Computed values

NaAlO2 in Pna21 by PBEsol → ρ 2.75 g/cm³; vs measured: density 2.74 g/cm³ (β)
Co5O6 in #12 by r2SCAN+U+rVV10 → ρ 6.03 g/cm³, energy relative to the most stable decomposition products 228 meV per atom, total density of states (TDOS) at EF 0.20 per eV per atom
vacancy-ordered double perovskite Rb2TiBr6 by r2SCAN+rVV10 → ρ 4.13 g/cm³, energy relative to the most stable decomposition products -68 meV per atom, cohesive energy (E_coh) 3.43 eV/atom
hausmannite (Mn3O4) by r2SCAN+U+rVV10 → ρ 4.85 g/cm³, energy relative to the most stable decomposition products -50 meV per atom; vs measured: density 4.856 g/cm³ (hausmannite, natural mineral, specific gravity)